First-principles data

crystal & space group & system & method & result \\
\hline
In3B3N4P2 & Amm2 & under an applied pressure of 10 GPa & r2SCAN+D3(BJ) & maximum distance from N to its first-shell neighbors 1.578 angstrom; relative volume change -15.81 % \\
wurtzite-derived beryllium silicon nitride & - & under uniaxial strain of -0.8% in the [010] direction & GGA-PBEsol & maximum distance from N to its first-shell neighbors 1.776 angstrom; mean lateral strain ε_lat 0.140 % \\
In4N2PAs & Pmm2 & at 1.5 GPa & r²SCAN & maximum distance from N to its first-shell neighbors 2.237 angstrom; relative volume change -1.605 % \\
In5N2Sb3 & Imm2 & - & r²SCAN & maximum distance from N to its first-shell neighbors 2.243 angstrom \\
thiourea (CH4N2S) phase VI & Pnma & - & r2SCAN+D3(BJ) & maximum distance from N to its first-shell neighbors 1.018 angstrom \\
C14H8N2Se3 & Pca21 & under an applied pressure of 8 GPa & HSE06+D3 & maximum distance from N to its first-shell neighbors 1.322 angstrom; relative volume change -25.01 % \\
TaMg2N3 & C2/c & under uniaxial strain of +1.5% in the [010] direction & HSE & maximum distance from N to its first-shell neighbors 2.224 angstrom; mean lateral strain ε_lat -0.507 % \\
Hf4N3 & C2/m & -2% biaxial strain parallel to (001) & r²SCAN & maximum distance from N to its first-shell neighbors 2.290 angstrom; lattice strain Δd/d0 of the (001) planes 1.627 % \\
C10H10Cl2HgN6O2 & P-1 & under an applied pressure of 1 GPa & HSE06+D3 & maximum distance from N to its first-shell neighbors 1.330 angstrom; relative volume change -6.952 % \\
Zr3HfLi2N6 & Cm & under an applied pressure of 2 GPa & HSE & maximum distance from N to its first-shell neighbors 2.401 angstrom; relative volume change -1.446 % \\
C6H4ClN3 & P-1 & under an applied pressure of 1.5 GPa & r2SCAN+D3(BJ) & maximum distance from N to its first-shell neighbors 1.395 angstrom; relative volume change -7.807 % \\
C4H7I2NS2 & Cc & - & r²SCAN & maximum distance from N to its first-shell neighbors 1.463 angstrom \\
C12H14Cl4N4O2Pt & P-1 & - & r2SCAN+D3(BJ) & maximum distance from N to its first-shell neighbors 1.029 angstrom \\
Mg2MnN3 & P-1 & - & GGA-PBEsol & maximum distance from N to its first-shell neighbors 1.810 angstrom \\
HfZr2N & Cmc21 & -4.5% biaxial strain in the (010) plane & r²SCAN & maximum distance from N to its first-shell neighbors 2.357 angstrom; lattice strain Δd/d0 of the (010) planes 3.458 % \\
Ga3In3N3PAs2 & P1 & - & r²SCAN & maximum distance from N to its first-shell neighbors 2.399 angstrom \\
C31H19N3 & Cc & -0.5% biaxial strain in the (001) plane & rVV10 & maximum distance from N to its first-shell neighbors 1.420 angstrom; lattice strain Δd/d0 of the (001) planes 0.787 % \\
Si2CN4 & Aea2 & under uniaxial strain of +1% in the [010] direction & HSE & maximum distance from N to its first-shell neighbors 1.731 angstrom; mean lateral strain ε_lat -0.430 % \\
InB3N2P2 & Pmm2 & -3% biaxial strain parallel to (010) & r2SCAN+rVV10 & maximum distance from N to its first-shell neighbors 1.619 angstrom; lattice strain Δd/d0 of the (010) planes 0.369 % \\
Ca2N2S & C2/c & under an applied pressure of 4 GPa & r²SCAN & maximum distance from N to its first-shell neighbors 1.239 angstrom; relative volume change -5.841 % \\
C10H6Cl2N2S2 & P-1 & under an applied pressure of 2 GPa & HSE06+D3 & maximum distance from N to its first-shell neighbors 1.373 angstrom; relative volume change -12.30 % \\
NbTaN2 & Imm2 & +1.6% biaxial strain parallel to (001) & r²SCAN & maximum distance from N to its first-shell neighbors 2.261 angstrom; lattice strain Δd/d0 of the (001) planes -0.841 % \\
TiLaNO2 & I212121 & - & r²SCAN & maximum distance from N to its first-shell neighbors 1.933 angstrom \\
Hf4N & Cmce & - & r²SCAN & maximum distance from N to its first-shell neighbors 2.226 angstrom \\